Calculated properties

Cs7Fe4As4Cl5 (#123) by DFT (r2SCAN) => ΔH_f -1.31 eV per atom
SrAuBi (#216) by DFT (r2SCAN) => ΔH_f -0.80 eV per atom
VMn2Sb3 (P6322) by DFT (r2SCAN) => ΔH_f -0.24 eV per atom
HgZr5Se4 (#160) by DFT (r2SCAN) => ΔH_f -1.24 eV per atom
RhTe3 (#58) by r²SCAN+rVV10 => ΔH_f -0.37 eV per atom
rock-salt magnesium selenide (#225) by DFT (PBE) => ΔH_f -1.24 eV per atom [measured: formation enthalpy -272 kJ/mol (NaCl type (B1), 298 K)]
Hf3Ta2N3 (#139) by DFT (PBE) => ΔH_f -1.24 eV per atom
Mn2FeAsO8 (Cmmm) by r²SCAN+U => ΔH_f -1.67 eV per atom
BaZrWO6 (#182) by DFT (r2SCAN) => ΔH_f -3.08 eV per atom
ordered Rb0.5K0.5Sn (#15) by DFT (r2SCAN) => ΔH_f -0.37 eV per atom
Tb2O3 (diterbium trioxide) (#167) by DFT (r2SCAN) => ΔH_f -3.83 eV per atom [measured: Tb2O3 (cubic, Ia-3): formation enthalpy -1865.2 kJ/mol (298 K)]
CoMnFeOsO6 (#146) by r²SCAN+U => ΔH_f -1.51 eV per atom
Na4MoO4(SO4) (#22) by DFT (r2SCAN) => ΔH_f -2.08 eV per atom
InAlSi2O6 (#9) by DFT (r2SCAN) => ΔH_f -2.74 eV per atom
Pt7Cu (#225) by DFT (r2SCAN) => ΔH_f -0.08 eV per atom
Co2ZrPb (#225) by DFT (r2SCAN) => ΔH_f -0.10 eV per atom
AgI (silver monoiodide) (#131) by DFT (r2SCAN) => ΔH_f -0.22 eV per atom [measured: AgI (phase not stated): formation enthalpy -62 kJ/mol (298 K)]
AlBSO6 (#1) by hybrid DFT (HSE06) => ΔH_f -2.12 eV per atom
AuUO4 (#14) by DFT (r2SCAN) => ΔH_f -2.08 eV per atom
Ca4Gd3At17 (#12) by DFT (r2SCAN) => ΔH_f -1.47 eV per atom
BeF2 (I-4) by DFT (r2SCAN) => ΔH_f -3.45 eV per atom [measured: BeF2 (tetragonal): formation enthalpy -1035 kJ/mol]
Pb2MgF6 (#162) by DFT (r2SCAN) => ΔH_f -2.83 eV per atom
LiMnO(PO4) (#2) by r²SCAN+U => ΔH_f -2.27 eV per atom
LiCuZnSi (#216) by DFT (r2SCAN) => ΔH_f -0.10 eV per atom